Calculated properties

amorphous Al2O3 with 7.2 OH per nm², reaction WF6 → WF5* + F* at a full inhibitor layer of aniline (bound by aniline + OH* → C6H6N* + H2O; 4.5 per nm²), 1.11 nm² cell, gas at 10 Pa / transition-state theory on r2SCAN+rVV10 (remark: not checked against measurements; a higher saddle may lie on the way; one patch of a glass that a learned potential made; the product can fall back, so it assumes a further step that takes 1 s; the slab has a lower form; with estimated vibrations) / common logarithm of the net per-site reaction rate in s⁻¹ at 250 °C, competition from other reactions ignored -31.8 / common logarithm of the net per-site reaction rate in s⁻¹ at 400 °C, competition from other reactions ignored -27.6 / common logarithm of the net per-site reaction rate in s⁻¹ at 550 °C, competition from other reactions ignored -25.0